Calculations on a neutral O vacancy in InGaO2 (R-3m) (O-rich) with DFT-r2SCAN yield a ΔE_f of 4.52 eV. With DFT-r2SCAN, we obtain for a neutral O vacancy in monoclinic K3NdP2O8 (P21/m) (oxygen-rich environment) a ΔE_f of 4.93 eV. Calculations on a neutral In vacancy in In4AsTe3 (I4/mmm) (In-rich) with r2SCAN+rVV10 yield a ΔE_f of 0.29 eV. With DFT-r2SCAN, we obtain for a neutral N vacancy in trigonal HfScN (P3m1) (nitrogen-rich environment) a ΔE_f of 4.52 eV. With DFT-r2SCAN, we obtain for a neutral Mg vacancy in chalcopyrite MgSnAs2 (I-42d) (Mg-rich) a ΔE_f of 3.84 eV. Calculations on a neutral Y vacancy in B2 IrY (yttrium-rich environment) with DFT-r2SCAN yield a ΔE_f of 4.37 eV. With DFT-r2SCAN, we obtain for a neutral Ca vacancy in monoclinic Pt2Ca2Si (C2/c) (calcium-rich environment) a ΔE_f of 2.25 eV. With DFT-r2SCAN, we obtain for a neutral O vacancy in orthorhombic TaAlO4 (Pbcn) (oxygen-rich environment) a ΔE_f of 7.01 eV. With r2SCAN+rVV10, we obtain for a neutral Ag vacancy in Ag2CuAsSe4 (I-42m) (Ag-rich) a ΔE_f of 0.21 eV. Calculations on a neutral N vacancy in trigonal HfLi2N2 (P-3m1) (nitrogen-rich environment) with DFT-r2SCAN yield a ΔE_f of 4.79 eV. With DFT-r2SCAN, we obtain for a neutral O vacancy in La2MgTiO6 (P21/c) (O-rich) a ΔE_f of 6.52 eV. With DFT-r2SCAN, we obtain for a neutral Zn vacancy in hexagonal Ti3ZnN2 (P63/mmc) (zinc-rich environment) a ΔE_f of 2.43 eV. With DFT-r2SCAN, we obtain for a neutral N vacancy in tetragonal PtTi2ScN (I4/mcm) (nitrogen-rich environment) a ΔE_f of 4.88 eV. Calculations on a neutral Ag vacancy in BaAgP (P63/mmc) (Ag-rich) with DFT-r2SCAN yield a ΔE_f of 0.24 eV. With DFT-r2SCAN, we obtain for a neutral Ir vacancy in LaIr2 (Fd-3m) (Ir-rich) a ΔE_f of 2.05 eV. With r2SCAN+rVV10, we obtain for a neutral Te vacancy in K2Pb2Te3 (C2/c) (Te-rich) a ΔE_f of 2.30 eV.